S substituting for Mo at the (103)[010] symmetric tilt grain boundary in C11b MoSi2, one solute atom per 0.99 nm²
functional: r2SCAN
remark: not checked against measurements
segregation energy from a substitutional site in bulk MoSi2 (negative if bound) (most stable site): -1.17 eV